DFT results

Formula & Space group & Case & Functional & Result \\
\hline
In$_{3}$GaN$_{4}$ & Cm & (0 1 0) face, film 8.7 angstroms in thickness & DFT (PBE) & nearest-neighbor distance averaged over all atoms 2.037 Å; film thickness t from the outermost nuclear positions 7.349 Å; minimum distance between any two atoms 1.873 Å \\
PdNiGe$_{2}$ & P2$_{1}$/m & (0 1 0) face, film 5.3 angstroms in thickness & DFT (PBE) & surface energy per unit area 1.1 J m⁻² \\
InGaO$_{3}$ & R32 & substitutional fluorine on the oxygen site (next to 2 Ga), 1 of 24 replaced & DFT (PBEsol) & substitution energy 0.2 eV \\
Cd$_{6}$S$_{5}$Se & P3m1 & substitutional bismuth on the cadmium site (site 3 of 6), 1 of 18 replaced & SevenNet-l3i5 (machine-learned potential) & substitution energy 1.2 eV \\